Computed values

When Cs2BeI4 (Pnma) is calculated with r²SCAN+rVV10, the density is 4.35 g/cm³, the energy above competing phases is -12 meV/atom and the cohesive energy is 2.96 eV/atom.

We ran r2SCAN on calcium acetylide-II and found that its density is 2.21 g/cm³, its energy above competing phases is 90 meV/atom and its cohesive energy is 5.91 eV/atom. Measurements on CaC2 (C2/c) find a density of 2.17 g/cm³ (II, X-ray density).